{"compound": "D022 niobium trialuminide", "system": "-2.4% biaxial strain in the (110) plane", "method": "HSE06 hybrid DFT", "density of states N(E) averaged over approximately EF ± 0.2 eV [states/eV per atom]": 0.112, "strain energy [meV atom⁻¹]": 21.30, "average of the two in-plane principal stresses (tension taken as positive) [GPa]": -9.500}